CH3CH2OH adsorbed on Mo(110) precovered with 1.7 PhEt per nm², 1.75 nm² cell, PhEt: ethylbenzene by rev-vdW-DF2 (remark: this method missed its lab check on clean surfaces; the search may have missed a lower arrangement of the layer) => adsorption energy (negative values indicate binding) -0.73 eV
hydroxylated α-Al2O3(0001) (15.3 bridging OH nm⁻²), reaction O-H* + O-Si(OH)3* → (O)2Si(OH)2* + H2O (condensation; following O-H* + SiCl4 → O-SiCl3* + HCl and then O-SiCl3* + H2O → O-SiCl2(OH)* + HCl and then O-SiCl2(OH)* + H2O → O-SiCl(OH)2* + HCl and then O-SiCl(OH)2* + H2O → O-Si(OH)3* + HCl; the grafted Si is bonded to one O of the surface), lateral cell size 1.37 nm² by r2SCAN+rVV10 => theoretical energy gap of the unreacted thin slab including surface states 5.33 eV, theoretical thin-slab E_g including surface states after reaction and desorption of any gaseous byproduct 4.92 eV
Si/C co-substituted wurtzite Al0.75Sc0.25N (4.17% of cation sites Si, 4.17% of anion sites C), zero stress, single Al34Sc12Si2C2N46 SQS, homogeneous polarization switching via the nonpolar h-BN-like phase by r2SCAN+rVV10 (remark: not checked against measurements) => barrier height for polarization switching 149.3 meV per formula unit, ΔE(reversed − initial), same dopant site occupancy 42.6 meV per formula unit, c-axis spontaneous polarization, half the polarization change on switching 118.4 μC/cm2
WSe2 in the monolayer limit, one impact of a neutral 25 eV Ar atom, along the surface normal, aim point offset 0.1 Å from the uppermost W atom, line of flight 1.84 Å from a top-layer Se and 1.87 Å from a second top-layer Se, substrate at 0 K, depths positive below the host's highest atom, negative above by r2SCAN molecular dynamics (remark: one trajectory, not a mean) => kinetic energy (KE) of the bombarding particle after 1.2 fs 25.02 eV, kinetic energy (KE) of the bombarding particle after 7.1 fs 24.90 eV, kinetic energy (KE) of the bombarding particle after 13.1 fs 24.01 eV, kinetic energy (KE) of the bombarding particle after 19.2 fs 20.29 eV, kinetic energy (KE) of the bombarding particle after 26.4 fs 11.29 eV, kinetic energy (KE) of the bombarding particle after 42.9 fs 0.04 eV
the reaction TaCl5* + H* → TaCl4* + HCl* on Si-terminated TaSi2(10-12) precovered with 13.8 H per nm², 1.53 nm² cell by r2SCAN+rVV10//rev-vdW-DF2 (remark: the same calculation in rev-vdW-DF2 missed its lab check on clean surfaces' barriers; the surface itself rearranges; the layer rearranges into a higher form than its reference, and a lower one may exist; the barrier may be too low, as DFT didn't follow the whole path; DFT didn't follow the whole path) => activation barrier with respect to the separately adsorbed reactants 1.91 eV
Mo_Ni at the NiAl(110)//Ru(0001) CSL interface, areal solute density 1/0.93 nm⁻², commensurate 8:15 surface cells, θ = 30°, ε(Ru) = -0.2%, -2.2% by RPBE (remark: the same calculation in r2SCAN missed its lab check; an idealized interface, with no sites tried inside the Ru; the conductor would break within itself first) => ΔW_sep per solute atom (Rice-Wang), solute on the NiAl fracture surface, negative for embrittlement 0.62 eV
HfSiO4-on-silicon system with (001) substrate orientation, O atom (bonded to 2 Si at 1.67 to 1.68 Å with an angle of 139°; 1.7 Å from the defect's centre; at the interface) at a Si dangling bond (backed by two Si and one O) (charge 0; spin moment 1 μB; 0.7 Å into the Si from the interface) in a stack by r2SCAN ΔSCF on HSE06 geometries (remark: atoms' shifts narrowly missed their lab check; one small model of the interface; the mean of any spin-split line) => O 1s core-level shift relative to the same atom in the defect-free structure -0.08 eV
amorphous In-Ga-Zn oxide (In:Ga:Zn = 1:3:6), In atom (neighbours O at 2.12, 2.14, 2.18 and 2.20 Å; H at 1.84 Å; nearest metal Zn at 3.24 Å; 1.84 Å from the defect) at an O vacancy holding two H (charge 0; as two H on metals; the missing O was bonded to 3 In and 1 Zn; nearest metals Zn at 2.3 Å, In at 2.3 Å, In at 2.4 Å, In at 2.5 Å and In at 3.0 Å) by r²SCAN (remark: such values missed their lab check, which had only other elements; a learned potential made the glass) => C_Q (e²qQ/h) of ¹¹⁵In -202 MHz, electric-field-gradient (EFG) asymmetry η 0.69
wurtzite AlN, scandium-sulfur pair (Sc_{Al}–S_{N}), charge 0, spin 1/2, about Cs symmetry, nucleus: Al with 4 N at 1.85 to 1.95 Å, 2.81 Å from the atom with the most spin by PBEsol on HSE06 geometries => ²⁷Al quadrupolar coupling constant 3.27 MHz, ∫(ρ↑ − ρ↓) dV over the atom's Voronoi cell 0.018 electrons
bare zinc-blende ZnS(110), surface Zn atom (bonded to 3 S, and to S of the adsorbate; 0.2 Å below the adsorbate-free surface's top heavy atom) beside intact adsorbed EtSH, coverage 0.82 per nm² by PBEsol ΔSCF on r2SCAN+rVV10 geometries (remark: its lab check passed, but had no case like this) => Zn 2p3/2 binding energy shift relative to the substrate peak -0.10 eV
B diffusion along the Σ9 (114)[1-10] symmetric tilt grain boundary in fcc Rh by RPBE (remark: the same calculation in r2SCAN missed its lab check) => barrier to interstitial diffusion of B along [1-10] 0.87 eV, barrier to interstitial diffusion of B along [22-1] 2.01 eV
amorphous indium-gallium oxide (1:2 In:Ga), O atom (bonded to 1 In and 2 Ga; 2.95 Å from the defect) at an O vacancy holding one H (charge -1; as H on metal; the missing O was bonded to 3 Ga; nearest metals Ga at 2.0 Å, Ga at 2.0 Å, Ga at 2.6 Å, In at 3.2 Å and Ga at 3.3 Å) by r²SCAN (remark: such values missed their lab check; a learned potential made the glass; metals trap two of the electrons, and in HSE06 such forms are almost never as stable as charge +1) => ¹⁷O quadrupole coupling C_Q (eQV_zz/h) 5.55 MHz, electric-field-gradient (EFG) asymmetry η 0.34
amorphous indium-gallium oxide (1:5 In:Ga), O atom (bonded to 1 In and 2 Ga; 3.24 Å from the defect) at interstitial H (charge +1; as a hydroxyl; nearest metals Ga at 2.3 Å, Ga at 2.5 Å, In at 2.8 Å, Ga at 2.8 Å and In at 3.3 Å) by r²SCAN (remark: such values missed their lab check; a learned potential made the glass; includes a lasting rearrangement of the glass) => ¹⁷O quadrupole coupling C_Q (eQV_zz/h) 3.16 MHz, electric-field-gradient (EFG) asymmetry η 0.64
F elimination from adsorbed IrF6 to adsorbed IrF5 on Si-terminated IrSi(011) (lattice axes b < a < c) carrying 7.6 Cl/nm², lateral cell area: 1.57 nm² by RPBE//rev-vdW-DF2 (remark: the barrier may be too high, as the path starts above the reactants' lowest state; the layer rearranges into a higher form than its reference, and a lower one may exist; the saddle is mainly another motion than the bond's breaking; the clean surface's value is doubtful) => coverage-induced shift of the transition-state energy from its clean-surface value, both relative to the gas phase 3.11 eV
zirconium nitride (ZrN) in Fm-3m, Si substituting for Zr at the cation-centred (111) coherent twin boundary by r²SCAN => Bader charge on Si at the site closest to the fault plane 0.87 e, distance between silicon and its closest atom, for Si on the site nearest the fault plane 1.88 Å, Bader charge of Si far from the fault 2.85 e, d_NN(Si) far from the fault 1.839 Å, relaxation volume far from the fault -3.6 Å3
amorphous gallium-zinc oxide (1:2 Ga:Zn), Zn atom (bonded to 4 O; 3.90 Å from the defect) at an O vacancy holding one H (charge +1; as H on metal; the missing O was bonded to 1 Ga and 3 Zn; nearest metals Ga at 1.9 Å, Zn at 2.0 Å, Zn at 2.5 Å, Zn at 2.6 Å and Zn at 3.5 Å) by r²SCAN (remark: such values missed their lab check; a learned potential made the glass) => ⁶⁷Zn quadrupolar coupling constant C_Q 22.9 MHz, electric-field-gradient (EFG) asymmetry η 0.27
(101) surface of α-cristobalite SiO2 with 4.9 Q³ silanols per nm², reaction Zn-O-H* + InMe3 → Zn-O-InMe2* + CH4 (next cycle's ligand exchange; following O-H* + ZnMe2 → O-ZnMe* + CH4 and then O-ZnMe* + H2O → O-Zn(OH)* + CH4; the grafted Zn is bonded to one O and one OH of the surface), lateral cell size 1.63 nm² by HSE06-D3(BJ)//r2SCAN+rVV10 (remark: not checked against measurements) => reactant E_ad (negative for exothermic adsorption) -1.09 eV
gaseous WSCl3, name: trichlorosulfidotungsten by G0W0@ωB97X-D3(BJ)//ωB97X-D3(BJ) (remark: not checked against measurements) => ionization energy of occupied level 7, counted from the highest, degenerate levels grouped 13.1 eV, ionization energy of occupied level 8, counted from the highest, degenerate levels grouped 13.4 eV, ionization energy of occupied level 9, counted from the highest, degenerate levels grouped 13.8 eV, ionization energy of occupied level 10, counted from the highest, degenerate levels grouped 14.0 eV, ionization energy of occupied level 11, counted from the highest, degenerate levels grouped 14.6 eV, ionization energy of occupied level 12, counted from the highest, degenerate levels grouped 21.4 eV
Hf(NEtMe)4 adsorbed on bare GaN(10-10), intact molecule, surface coverage 0.55 nm^-2 by r2SCAN+rVV10 (remark: not checked against measurements; partly dissociated, with a bond stretched by over 18%) => E_ads (negative for stable adsorption) -4.58 eV
short-circuited Rh(001)/KNbO3(001)/Rh(001) capacitor with a tetragonal P4mm film, 16 cation planes thick, ending in NbO2 below and KO above, fcc Rh strained to fit the film, abrupt single-domain model, polarized toward the top interface, at the interface that the polarization points away from by r2SCAN+rVV10 (remark: not checked against measurements) => film–electrode spacing, measured from the outermost cations to the first electrode plane 2.13 Å, buckling of the interfacial electrode plane 0.02 Å, Bader charge summed over the near half of the electrode, per interface area 0.30 e/nm², Bader atomic charge averaged over the film's outermost O atoms -1.15 e, maximum height of the film's O atoms above its outermost cation plane 0.06 Å
wurtzite BeO in P63mc, B on Be's site next to Li on Be's site, in its lowest form at each charge by r²SCAN (remark: the pair may not be bound; not checked against measurements) => defect relaxation volume in charge state -2 at E_F = E_VBM 11.2 Å3, trace of the relaxation volume tensor for q = -2, E_F at the CBM -4.6 Å3, linear strain dependence of the formation energy under in-plane biaxial tension on (001), defect charge -2, Fermi level pinned at the valence band edge -405 meV/%, rate of change of the formation energy with uniaxial-stress tensile strain along [100], q = -2, Fermi energy at the valence band edge, lowest value over orientations -189 meV/%, upper limit over orientations of the formation energy vs. tensile strain slope, uniaxial stress along [100], charge -2, Fermi energy at the valence band edge -91 meV/%
(111) crystal plane of beta-phase PbF2, as a surface, reaction PbCl* + F* + HCl(g) → PbCl2* + HF(g) at a top Pb atom (originally bonded to 7 F), A = 1.35 nm² per surface cell by HSE06-D3(BJ)//r2SCAN+rVV10 (remark: not checked against measurements; may include a rearrangement of the surface) => reaction energy of the ligand's uptake -0.49 eV
tetragonal (P42/nmc) ZrO2:Sc,H with Sc at a cation-site fraction of 3.12% and H at an anion-site fraction of 1.56%, stress-free, Zr31ScO63H SQS supercell, one configuration by LDA (remark: the same calculation in r2SCAN+rVV10 missed its lab check) => ΔE relative to the polar Pca2_1 phase 9.8 meV per formula unit
gaseous Ti(NHMe)(NMe2)3, name: tris(dimethylamido)(methylamido)titanium by binary-encounter-Bethe (BEB) theory on G0W0 levels//ωB97X-D3(BJ) (remark: not checked against measurements) => total electron-impact ionization cross section Q_ion(50 eV) 35.5 Å², total electron-impact ionization cross section Q_ion(70 eV) 37.4 Å², total electron-impact ionization cross section Q_ion(100 eV) 36.2 Å², total electron-impact ionization cross section Q_ion(200 eV) 28.7 Å², total electron-impact ionization cross section Q_ion(500 eV) 16.8 Å², total electron-impact ionization cross section Q_ion(1000 eV) 10.2 Å²